reduced-density amorphous InGaZnO4 (ρ = 4.75 g cm⁻³), H atom (neighbours Ga at 1.72 Å (which has 4 O), Zn at 1.73 Å (3 O); nearest O at 2.73 and 2.75 Å) at interstitial H (charge -1; as H on metal; nearest metals Ga at 1.7 Å, Zn at 1.7 Å, Zn at 3.4 Å, In at 3.6 Å and Zn at 3.6 Å) | r2SCAN (remark: such values missed their lab check, which had only other elements; a learned potential made the glass; usually not the lowest form at this charge) | quadrupole coupling C_Q of ²H: 0.061 MHz | field-gradient asymmetry η: 0.39